distorted cubic TaN(100), bare, with adsorbed SiH4, coverage 0.65 per nm², intact; vdW-DF2 (remark: distant slab atoms move, so it may depend on the cell's size; the thin slab distorts; the surface is metastable, as it has a lower form; at best metastable, as a reacted form is lower in r2SCAN+rVV10); shortest bond from adsorbate H to surface Ta 1.94 Å
atomic H adsorbed on bare TaC(100), coverage 0.78 per nm²; vdW-DF2; shortest bond from adsorbate H to surface Ta 1.82 Å